DFT results

Task: estimate the r2SCAN+D4 result for ScAsS3 (P21/m, #11).
Answer: lattice thermal conductivity in r2SCAN with dispersion forces at 300 K in the best direction 9.8 W/(m K)

Q: What does isotropic Eliashberg theory in r2SCAN give for Er3Pd2CuIn3 (P-62m, #189)?
A: The superconducting temperature by isotropic Eliashberg theory in r2SCAN, with any correction for spin-orbit coupling is 0.5 K.

Task: estimate the r²SCAN result for a (100) slab of ScNiSn (Pnma, #62) (non-spin-polarized).
Answer: surface energy 1.43 J/m²

Task: estimate the r²SCAN result for a (30-31) slab of Li2BaPb3 (P6/mmm, #191).
Answer: work function 3.41 eV

Task: estimate the r²SCAN result for the (10-17) surface of Fe4CoAl2 (R-3m).
Answer: work function 4.71 eV

Task: estimate the r2SCAN+rVV10 result for L12 AgAu3 (Pm-3m).
Answer: plasma frequency along a 8.48 eV, plasma frequency along b 8.48 eV, plasma frequency along c 8.48 eV and highest plasma frequency of any direction 8.48 eV

Q: What does GGA-PBEsol give for TaFeGe (Pnma)?
A: The bulk modulus is 227 GPa.

Task: estimate the the Boltzmann equation for a metal (on r2SCAN's electron-phonon coupling, with PBEsol's spin-orbit correction) result for Sc3HfN4 (Cmmm).
Answer: mean free path of electrons at 300 K in r2SCAN, with any correction for spin-orbit coupling 17.1 nm, phonon-limited resistivity at 300 K 10.18 μΩ cm, resistivity at 300 K of a square wire 8 nm wide in r2SCAN, with any correction for spin-orbit coupling 24.9 μΩ cm, Drude lifetime of the electrons at 300 K in r2SCAN, with any correction for spin-orbit coupling 18.0 fs, ratio of the highest to the lowest resistivity by direction in r2SCAN, with any correction for spin-orbit coupling 1.03 and phonon-limited resistivity at 300 K along the best direction in r2SCAN, with any correction for spin-orbit coupling 10.08 μΩ cm

Task: estimate the r2SCAN with the gap of HSE06, with independent particles result for AlGeTe (R-3m).
Answer: film's extinction coefficient k at 365 nm 1.03 and film's refractive index n at 365 nm 3.88

Task: estimate the phonons alone in r2SCAN, at 300 K result for Sc5Si3 (P63/mcm, #193).
Answer: mean free path of electrons at 300 K in r2SCAN 3.6 nm

Q: What does r²SCAN give for Sc2O2Se (P63/mmc, #194)?
A: The calculated band gap is 1.48 eV.

Task: estimate the r2SCANh result for In2SiSe (I-42d, #122).
Answer: static dielectric constant 14.2